Task: estimate the r²SCAN result for Ag2MnAlS4 in I-4.
Answer: ΔE_f -0.72 eV per atom

Task: estimate the r²SCAN+rVV10 result for Cs2CoNbS4 in P-1.
Answer: number of 5p electrons per cesium atom in filled states 6.0, centroid of the occupied Cs 5p PDOS (E_VBM = 0) -8.84 eV, number of 3d electrons per cobalt atom in filled states 7.6, centroid of the occupied Co 3d PDOS (E_VBM = 0) -2.10 eV, number of 4d electrons per niobium atom in filled states 4.1 and number of 3p electrons per sulfur atom in filled states 4.7

Task: estimate the r²SCAN result for La3RuPd2 in P4/mmm.
Answer: cell volume per atom 23.9 Å³/atom

Q: What does r²SCAN give for FeCoAl2 in P4/mmm?
A: The V_zz(Al) is -0.50 ×10²¹ V/m², the EFG asymmetry parameter η at the Al site is 0.00, the Al quadrupolar coupling magnitude is 1.77 MHz and the position of the highest-frequency peak in the aluminum NQR spectrum is 0.530 MHz.

Q: What does r²SCAN give for La7In3 in Immm?
A: The nearest-neighbour La–La distance is 3.15 Å and the d_NN(La–In) is 3.21 Å.

Q: What does r²SCAN give for SrCo3B2 in P6/mmm?
A: The bulk resistivity times mean free path along the axis where the product is largest is 21.2 ×10⁻¹⁶ Ω m².

Q: What does r²SCAN give for Ba6YCu3O11 in Cm?
A: The ΔE_f is -2.32 eV per atom.

Q: What does r²SCAN give for HgVTeO6 in C2/c?
A: The average Bader charge of Hg is 1.20 e, the average Bader charge of V is 2.19 e, the average Bader charge of Te is 3.37 e and the average Bader charge of O is -1.13 e.

Task: estimate the r²SCAN shifted to the HSE06 gap result for HoBiCd2O6 in R3 (remark: 4f levels left out).
Answer: calculated onset energy in excess of the band gap E_g 0.57 eV, E_onset (direct absorption, α = 10/μm) 3.59 eV, direct optical absorption coefficient α at λ = 589 nm 0.00 per μm and limiting efficiency of a 0.5-micrometre-thick solar cell based on the direct absorption spectrum 4.2 %

Task: estimate the r²SCAN result for YBi2TaO7 in Imma.
Answer: energy separation between the two highest valence bands 0.17 eV

Task: estimate the r²SCAN result for Mg6AgSn in P-6m2.
Answer: width of the photon-energy range with hyperbolic dispersion 0.00 eV and average interband ε₂ between 800 and 2500 nm 70

Task: estimate the r²SCAN+rVV10 result for LiTl5Br6 in C2/m.
Answer: d_NN(Li–Br) 2.76 Å and d_NN(Tl–Br) 3.18 Å

Task: estimate the r²SCAN result for Mg4PdAu2 in R-3m.
Answer: incompressibility 79 GPa

Q: What does r²SCAN give for RbLiMoO4 in Cc?
A: The mean Rb Bader volume is 27.0 Å3, the mean Li Bader volume is 3.0 Å3, the mean Mo Bader volume is 11.6 Å3 and the mean O Bader volume is 19.7 Å3.

Q: What does r²SCAN+rVV10 give for Ba2GaBiP in P21/m (remark: metallic, and in good metals electrons carry most of the heat)?
A: The ratio of bulk modulus to shear modulus is 1.92, the longitudinal elastic wave velocity (v_l) is 2.88 km/s, the transverse speed of sound is 1.60 km/s, the average acoustic velocity is 1.78 km/s, the Debye temperature θ_D is 162 K and the minimal lattice thermal conductivity (k_min) is 0.32 W m-1 K-1.

Q: What does r²SCAN give for BaAu4 in I4/mmm?
A: The cell volume per atom is 24.5 Å³/atom.